DFT results

compound, system, functional, remark, binding energy E_b of the oxygen 1s level with respect to the vacuum level of the surface without adsorbates (calibrated to one measured line) [eV], O 1s core-level shift with respect to the substrate line [eV]
bare monoclinic HfO2(001), "surface O atom (bonded to 2 Hf, and to O of the adsorbate; 0.3 Å below the adsorbate-free surface's top heavy atom) beside adsorbed atomic O, coverage 0.95 per nm²", PBEsol ΔSCF on r²SCAN+rVV10 geometries, "its lab check passed, but had no case like this; the surface is metastable, as it has a lower form; less sure, as electrons probably drifted into a level that the hole pulls down", 537.91, 1.73
hydroxylated α-Al2O3(0001) surface with 15.3 bridging OH groups per nm², "surface O atom (bonded to 2 Al, and to W of the adsorbate; accepting an H bond from O; level with the adsorbate-free surface's top heavy atom; one of 2 alike) beside the adsorbed product of the step O-H* + O-WF5* → (O)2WF4* + HF (earlier: WF6 binds at O-H and loses F as HF), coverage 0.73 × 10¹⁴ cm⁻²", HSE06 ΔSCF on r²SCAN+rVV10 geometries, "its lab check passed, but had no case like this; the product may have lower forms", 534.74, 0.58
α-cristobalite SiO2(101) with 4.9 single silanols per nm², "surface O atom (bonded to H and Si, and to Hf of the adsorbate; level with the adsorbate-free surface's top heavy atom) beside the adsorbed product of the step O-HfCl3* + AcOH → O-HfCl2(OAc)* + HCl (earlier: HfCl4 binds at O-H and loses Cl as HCl), coverage 0.61 per nm²", PBEsol ΔSCF on r²SCAN+rVV10 geometries, "its lab check passed, but had no case like this; the product may have lower forms", 539.41, 1.47